Simulation summary

Task: estimate the ωB97M-V/SMD//B3LYP-D4 with no outer waters result for [TiF₂(H₂O)₄]2+ in water (oct., spin mult. 1).
Answer: lowest Wiberg index of any titanium–fluorine bond 0.94, greatest Wiberg index W(Ti–F) 0.96, smallest WBI between Ti and a coordinated water molecule 0.38 and max. WBI(Ti–OH2) 0.47

Q: What does ωB97M-V/SMD//B3LYP-D4 with no outer waters give for aqueous [TiF5(OH)]²⁻ (octahedral, singlet)?
A: The lowest Wiberg index of any titanium–fluorine bond is 0.57, the greatest Wiberg index W(Ti–F) is 0.63 and the bond order between titanium and coordinated OH⁻ from Wiberg analysis is 0.76.